{"compound": "rutile-type MnF₂", "system": "wavelength: 193", "method": "HSE06", "real part of the complex refractive index at 193 nm from HSE06 bands": 1.63, "birefringence at 193 nm from the HSE06 band structure": 0.008}